Simulation summary

- ScMnP (P4/nmm): r2SCAN formation energy -1.07 eV per atom